{"formula": "Na2Pb2Se3", "sg": "C2/m", "xc": "HSE06 hybrid DFT", "theoretical bandgap [eV]": 1.82}
{"formula": "LaPt2Si2", "sg": "I4/mmm", "xc": "HSE06 hybrid DFT", "mean density of states in a window of roughly ±0.2 eV centred on EF [states/eV per atom]": 0.437}
{"formula": "CuIn2", "sg": "P4/mmm", "xc": "PET-OMat-S (machine-learned potential)", "remark": "without LO-TO splitting", "maximum zone-center phonon frequency (no LO-TO splitting) [cm-1]": 170}
{"formula": "RbMgAgTe2", "sg": "I-4m2", "xc": "r2SCAN0", "theoretical bandgap [eV]": 3.32}
{"formula": "YSc3Al4Ge4", "sg": "Cm", "xc": "SevenNet-0 (machine-learned potential)", "V/N [Å3/atom]": 18.9}
{"formula": "ordered Sc0.25In0.25Al0.5N", "sg": "R-3m", "xc": "DFT (PBEsol)", "total (electronic + ionic) dielectric constant": 29.2}
{"formula": "MgSc2O4", "sg": "Cmcm", "xc": "r2SCAN meta-GGA", "formation enthalpy [eV/atom]": -3.48}
{"formula": "Nb2TiC3", "sg": "Immm", "xc": "HSE06 hybrid DFT", "mean density of states in a window of roughly ±0.2 eV centred on EF [states/eV per atom]": 0.259}
{"formula": "Al2GaP3", "sg": "P3m1", "xc": "r2SCAN meta-GGA", "theoretical density [g/cm^3]": 2.938, "mean nearest-neighbor separation [Å]": 2.365, "lattice parameter a [Å]": 3.865, "lattice parameter c [Å]": 9.464, "mean bond length between the Ga site and its 4 nearest neighbours [Å]": 2.367}
{"formula": "Pd2AuCu3", "sg": "P4/mmm", "xc": "optPBE-vdW", "lowest zone-centre optic mode frequency (negative when imaginary) [cm-1]": 81.06}
{"formula": "Ru2Ni3Ag", "sg": "P4/mmm", "xc": "DFT-LDA", "mean density of states in a window of roughly ±0.2 eV centred on EF [states/eV per atom]": 1.295}
{"formula": "LaY2Cd", "sg": "P4/mmm", "xc": "DFT (PBEsol)", "C13 [GPa]": 34.93, "C33 [GPa]": 39.89, "C44 [GPa]": 40.04, "Drude plasma energy ħω_p averaged over directions [eV]": 3.504, "free-carrier plasma energy in the ab plane [eV]": 3.702, "c-axis unscreened plasma energy [eV]": 3.071}
{"formula": "YZrZn4", "sg": "F-43m", "xc": "PET-MAD-S 1.6 (machine-learned potential)", "V/N [Å3/atom]": 17.4}
{"formula": "HfZrNiS4", "sg": "Cm", "case": "+1% biaxial strain in the (001) plane", "xc": "DFT (PBEsol)", "remark": "without LO-TO splitting", "maximum zone-center phonon frequency (no LO-TO splitting) [cm-1]": 384}
{"formula": "SnGeO4", "sg": "I-4m2", "case": "at 20 GPa", "xc": "r2SCAN meta-GGA", "lattice parameter a [Å]": 3.773, "lattice parameter c [Å]": 9.252, "theoretical density [g/cm^3]": 6.439, "mean nearest-neighbor separation [Å]": 1.872, "minimum distance from O to its nearest neighbors [Å]": 1.825, "distance from O to its farthest first-shell neighbor [Å]": 2.060}
{"formula": "PdNiAuIn", "sg": "Pmmm", "xc": "HSE03", "V/N [Å3/atom]": 15.6}